DFT results

Q: What does rev-vdW-DF2 give for the reaction CHCNH2* → CHCNH* + H* on Co/Si-terminated CoSi2(110) (remark: this method missed its lab check)?
A: The activation energy (Ea) relative to the adsorbed reactant state is 1.38 eV and the transition-state energy referenced to the vapour-phase reactant is -1.54 eV.

Q: What does rev-vdW-DF2 give for *Hf(NH₂)I₃ → *Hf(NH)I₃ + *H on the Hf/N-terminated HfN(100) facet (remark: this method missed its lab check)?
A: The activation energy (Ea) relative to the adsorbed reactant state is 1.35 eV.

Task: estimate the optB88-vdW//rev-vdW-DF2 result for RhO(hfac)* → Rh(hfac)* + O* (hfac = hexafluoroacetylacetonate) on Rh(100) (hfac: hexafluoroacetylacetonate) (remark: the same calculation in rev-vdW-DF2 missed its lab check).
Answer: activation energy (Ea) relative to the adsorbed reactant state 0.50 eV

Task: estimate the RPBE//rev-vdW-DF2 result for Al(CH₃)₃* decomposition into Al(CH₃)₂* and CH₃* on the Ru(0001) surface carrying 2.5 acac groups per nm² (1.59 nm² cell, acac: acetylacetonate) (remark: an adsorbed state may be short-lived; the barrier may be too low, as DFT didn't follow the whole path; the saddle is mainly another motion than the bond's breaking).
Answer: activation energy (Ea) relative to the adsorbed reactant state 0.52 eV

Q: What does r2SCAN+rVV10//rev-vdW-DF2 give for the reaction Ta(NH2)Cp(CO)3* → TaCp(CO)3* + NH2* on N-terminated ε-TaN(10-11) (remark: the same calculation in rev-vdW-DF2 missed its lab check)?
A: The activation energy (Ea) relative to the adsorbed reactant state is 0.00 eV.

Task: estimate the RPBE//rev-vdW-DF2 result for breakdown of CHCCHCHO already adsorbed on platinum (111) into CCHCHO* and CH* (remark: the saddle has no imaginary mode on a rigid slab).
Answer: activation energy (Ea) relative to the adsorbed reactant state 1.03 eV

Q: What does RPBE//rev-vdW-DF2 give for the dissociation of MoO₂Cl₂* into MoOCl₂* and O* on the Si-terminated Mo₃Si(110) surface precovered with 8.9 Si atoms/nm² (1.35 nm² cell) (remark: an adsorbed state may be short-lived)?
A: The activation energy (Ea) relative to the adsorbed reactant state is 0.46 eV.

Q: What does r2SCAN+rVV10//rev-vdW-DF2 give for the reaction Mo((CH3)3CN)2(N(CH3)2)2* → Mo((CH3)3CN)2(N(CH3)2)* + N(CH3)2* on Mo(110) precovered with 2.3 (CH3)3CN per nm² (1.75 nm² cell) (remark: the same calculation in rev-vdW-DF2 missed its lab check on clean surfaces' barriers)?
A: The activation energy (Ea) relative to the adsorbed reactant state is 0.53 eV, the transition-state energy referenced to the vapour-phase reactant is -1.80 eV and the difference in gas-referenced transition-state energy between the covered and clean surfaces (covered − clean) is 2.74 eV.

Task: estimate the r2SCAN+rVV10//rev-vdW-DF2 result for the reaction Sc(Me-amd)3* → Sc(CH3NC(CH3)NCH2)(Me-amd)2* + H* on Al/Sc-terminated Al3Sc(111) precovered with 10.3 Sc per nm² (2.03 nm² cell, Me-amd: N,N'-dimethylacetamidinate) (remark: the same calculation in rev-vdW-DF2 missed its lab check on clean surfaces' barriers; the surface itself rearranges; the barrier may be too high, as the path starts above the reactants' lowest state).
Answer: activation energy (Ea) relative to the adsorbed reactant state 0.50 eV

Q: What does RPBE//rev-vdW-DF2 give for the reaction Ni(CO)* → Ni* + CO* on Si-terminated NiSi2(111) precovered with 15.6 Ni per nm² (1.15 nm² cell)?
A: The activation energy (Ea) relative to the adsorbed reactant state is 1.18 eV and the ETS − E(separately adsorbed products) is 0.82 eV.

Task: estimate the RPBE//rev-vdW-DF2 result for the reaction SiH3CH3* → SiH2CH3* + H* on Ni/Si-terminated NiSi(111) precovered with 5.2 CH3 per nm² (1.16 nm² cell) (remark: DFT didn't follow the whole path; the reactant is unbound in this method, so this means little).
Answer: activation energy (Ea) relative to the adsorbed reactant state 1.10 eV

Q: What does RPBE//rev-vdW-DF2 give for SiH₃CH₃* → SiH₂CH₃* + H* on tetragonal MoSi₂(112), Si-terminated, 2.4 (CH₃)₃CN nm⁻² precoverage (1.65 nm² cell) (remark: the reactant is unbound in this method, so this means little)?
A: The activation energy (Ea) relative to the adsorbed reactant state is 1.81 eV.

Q: What does RPBE//rev-vdW-DF2 give for the reaction Cu(acac)2* → Cu(CH3C(O)CHC(CH2)O)(acac)* + H* on Al-terminated θ-CuAl2(001) precovered with 2.7 CH3CH(CH2)CH3 per nm² (1.83 nm² cell, acac: acetylacetonate) (remark: the surface itself rearranges; the layer rearranges into a higher form than its reference, and a lower one may exist; it may split as it lands; the search may have missed a lower arrangement of the layer)?
A: The activation energy (Ea) relative to the adsorbed reactant state is 1.32 eV.

Q: What does optB88-vdW//rev-vdW-DF2 give for the reaction NiCp(NO)* → Ni(NO)* + (Cp)* on Ni-terminated δ-Ni2Si(100) (axes b < a < c) precovered with 2.9 N(CH3)2 per nm² (1.05 nm² cell) (remark: the same calculation in rev-vdW-DF2 missed its lab check on clean surfaces' barriers; the layer rearranges into a higher form than its reference, and a lower one may exist; an adsorbate's ring lies on the surface, and has nearly left its metal; the barrier may be too high, as the path starts above the reactants' lowest state; a lower path, on which other bonds change too, may exist)?
A: The activation energy (Ea) relative to the adsorbed reactant state is 1.39 eV.

Task: estimate the rev-vdW-DF2 result for the reaction SiH4* → SiH3* + H* on Co/Si-terminated CoSi(100) precovered with 3.4 CH2CHCH2 per nm² (1.17 nm² cell) (remark: this method missed its lab check on clean surfaces' barriers; the layer rearranges into a higher form than its reference, and a lower one may exist; it may split as it lands).
Answer: activation energy (Ea) relative to the adsorbed reactant state 0.14 eV

Q: What does rev-vdW-DF2 give for decomposition of adsorbed Al(N(CH₃)₂)3 to Al(N(CH₃)₂)2* + N(CH₃)₂* on the Al-terminated NiAl(100) slab (remark: this method missed its lab check)?
A: The activation energy (Ea) relative to the adsorbed reactant state is 0.66 eV and the transition-state energy referenced to the vapour-phase reactant is -2.74 eV.

Task: estimate the RPBE//rev-vdW-DF2 result for cyclo[C(CH₃)CH₂CH₂CH₂CH₂]* → cyclo[C(CH₃)CH₂CH₂CH₂CH]* + H* on Ir(100).
Answer: activation energy (Ea) relative to the adsorbed reactant state 0.30 eV

Q: What does r2SCAN+rVV10//rev-vdW-DF2 give for the reaction AlH(CH3)2* → AlH(CH3)* + CH3* on Al-terminated Al3Ti(110) precovered with 15.0 F per nm² (1.4 nm² cell) (remark: the same calculation in rev-vdW-DF2 missed its lab check on clean surfaces' barriers; the surface itself rearranges; an adsorbed state may be short-lived; the layer has a lower arrangement that the search missed; the barrier may be too high, as the path starts above the reactants' lowest state; the saddle has no imaginary mode on a rigid slab; the layer rearranges into a higher form than its reference, and a lower one may exist; may include a further rebuilding of the surface; the saddle is mainly another motion than the bond's breaking)?
A: The activation energy (Ea) relative to the adsorbed reactant state is 1.60 eV.

Q: What does optB88-vdW//rev-vdW-DF2 give for the reaction W(CH3)* → W* + CH3* on Si-terminated tetragonal WSi2(112) precovered with 4.8 CH per nm² (1.24 nm² cell) (remark: the same calculation in rev-vdW-DF2 missed its lab check on clean surfaces' barriers; the surface itself rearranges; only an estimate, as no saddle converged)?
A: The activation energy (Ea) relative to the adsorbed reactant state is 1.34 eV and the difference in gas-referenced transition-state energy between the covered and clean surfaces (covered − clean) is 0.84 eV.

Task: estimate the optB88-vdW//rev-vdW-DF2 result for the reaction Si3H8* → SiH3SiH2* + SiH3* on Ru/Si-terminated CsCl-type RuSi(110) precovered with 3.1 PF3 per nm² (0.97 nm² cell) (remark: the same calculation in rev-vdW-DF2 missed its lab check on clean surfaces' barriers; an adsorbate has partly split; it may split as it lands; the saddle has no imaginary mode on a rigid slab; the barrier may be too low, as DFT didn't follow the whole path).
Answer: activation energy (Ea) relative to the adsorbed reactant state 1.04 eV

Task: estimate the rev-vdW-DF2 result for SiCl₃I* → SiCl₂I* + Cl* on the Si/Ti-terminated C54-TiSi₂(131) surface (lattice parameters a < b < c) (remark: this method missed its lab check; an adsorbate has partly split; it probably has a faster way to split; further bonds break past the saddle).
Answer: activation energy (Ea) relative to the adsorbed reactant state 0.16 eV

Task: estimate the r2SCAN+rVV10//rev-vdW-DF2 result for the reaction Mo((CH3)3CN)2* → Mo((CH3)3CN)* + (CH3)3CN* on Mo/N-terminated β-Mo2N(001) (remark: the same calculation in rev-vdW-DF2 missed its lab check; the program warned about an electronic state).
Answer: activation energy (Ea) relative to the adsorbed reactant state 1.86 eV

Q: What does r2SCAN+rVV10//rev-vdW-DF2 give for the reaction Ti(CH3)Cl3* → Ti(CH3)Cl2* + Cl* on Al-terminated γ-TiAl(110) precovered with 8.8 Cl per nm² (1.37 nm² cell) (remark: the same calculation in rev-vdW-DF2 missed its lab check on clean surfaces' barriers; the surface itself rearranges; the layer rearranges into a lower form than its reference; an adsorbed state may be short-lived; counts from the reactant's rearranged layer; the top may be too high, as its layer is in a higher form than the reactant's; the search may have missed a lower arrangement of the layer; may include a further rebuilding of the surface; the layer is metastable; only an estimate, as no saddle converged; the slab's lower magnetic state isn't used)?
A: The activation energy (Ea) relative to the adsorbed reactant state is 2.68 eV.

Task: estimate the optB88-vdW//rev-vdW-DF2 result for the reaction MeCpH* → (MeCp)* + H* on Al-terminated D023-ZrAl3(110) (MeCpH: 1-methylcyclopentadiene) (remark: the same calculation in rev-vdW-DF2 missed its lab check).
Answer: activation energy (Ea) relative to the adsorbed reactant state 0.97 eV and transition-state energy referenced to the vapour-phase reactant -0.25 eV

Task: estimate the optB88-vdW//rev-vdW-DF2 result for CCHCHCHC(ads) → CHCHC(ads) + CHC(ads) on ScSi(010) (Sc/Si termination, cell axes c < a < b) (remark: the same calculation in rev-vdW-DF2 missed its lab check; a much lower path may exist).
Answer: activation energy (Ea) relative to the adsorbed reactant state 1.69 eV

Q: What does RPBE//rev-vdW-DF2 give for the reaction SiH3CH3* → CH3* + SiH3* on Si-terminated MnP-type RhSi(011) (axes b < a < c) precovered with 4.4 PF3 per nm² (1.58 nm² cell) (remark: only an estimate, as no saddle converged; the reactant is unbound in this method, so this means little)?
A: The activation energy (Ea) relative to the adsorbed reactant state is 3.06 eV.

Task: estimate the RPBE//rev-vdW-DF2 result for the reaction MoO2I* → MoOI* + O* on Si-terminated Mo5Si3(110) (remark: the saddle has no imaginary mode on a rigid slab).
Answer: activation energy (Ea) relative to the adsorbed reactant state 0.18 eV